First-principles data

Formula	Space group	Theory	Result
PdCuAg	C2/m	DFT (r2SCAN)	abs. cross section per particle volume (small sphere in water, 400–700 nm) 23 μm²/μm³; abs. cross section per particle volume (small sphere in water, 700–1350 nm) 5.5 μm²/μm³
Ce3NpO8	R-3m	DFT (r2SCAN)	first-neighbor distance r(Np–O) 2.32 angstrom; first-neighbor distance r(Ce–O) 2.35 angstrom
anhydrous thallium alum (TlAl(SO<sub>4</sub>)<sub>2</sub>)	P-3m1, #164	DFT (r2SCAN)	thallium electric field gradient (V<sub>zz</sub>) 4.23 ×10²¹ V/m²; quadrupole asymmetry parameter for thallium 0.00; aluminum electric field gradient (V<sub>zz</sub>) 0.36 ×10²¹ V/m²; quadrupole asymmetry parameter for aluminum 0.00; unsigned quadrupole coupling constant (QCC) of Al 1.28 MHz; highest nuclear quadrupole resonance frequency of aluminum 0.383 MHz
KAuI<sub>2</sub>Br<sub>2</sub>	P2<sub>1</sub>/c, #14	r²SCAN+rVV10	energy above the convex hull 9 meV/atom; E<sub>coh</sub> 2.50 eV atom⁻¹; crystallographic density D<sub>x</sub> 5.21 g/cm3; formation energy E<sub>f</sub> calculated with spin–orbit coupling (SOC) -0.728 eV atom⁻¹
Cu7GaAl4	P-1	DFT (r2SCAN)	real part of the dielectric constant at a wavelength of 633 nm -1.1; Im(ε) at 633 nm 27
RaSr<sub>2</sub>Te<sub>3</sub>	P-3m1, #164	r²SCAN+rVV10 shifted to the HSE06 gap	n(E ⊥ c) at 589 nm 2.48; refractive index at 589 nm for light polarized along c 2.51
CsSe2	C2/c	r²SCAN+rVV10	solar absorptance α<sub>s</sub> (opaque) 75 %; daylight transmission at 10 nm thickness 62 %; energy width ΔE of the hyperbolic window 0.36 eV; average interband ε₂ between 800 and 2500 nm 9.4
MgGa<sub>5</sub>O<sub>8</sub>	F-43m, #216	DFT (r2SCAN)	second-order elastic constant C<sub>11</sub> 249 GPa; second-order elastic constant C<sub>12</sub> 149 GPa; second-order elastic constant C<sub>44</sub> 84.7 GPa
V<sub>3</sub>Al	P4/mmm, #123	DFT (r2SCAN)	3d-projected electron count per V site in the occupied bands 4.0; band center ε_3d − E<sub>F</sub> of occupied V states -1.88 eV; 3p-projected electron count per Al site in the occupied bands 2.6; band center ε_3p − E<sub>F</sub> of occupied Al states -3.09 eV
Ca3Au3Zn2	Cmcm	DFT (r2SCAN)	daylight transmission at 10 nm thickness 34 %; energy width ΔE of the hyperbolic window 0.00 eV; average interband ε₂ between 800 and 2500 nm 42
PaCo<sub>5</sub>P<sub>2</sub>	Immm, #71	DFT (r2SCAN)	Bader volume averaged over Pa sites 18.3 Å^3; Bader volume averaged over Co sites 10.9 Å^3; Bader volume averaged over P sites 12.8 Å^3
phosphoric anhydride (P<sub>2</sub>O<sub>5</sub>)	P4<sub>1</sub>2<sub>1</sub>2, #92	DFT (r2SCAN)	effective mass of electrons 0.53 m_0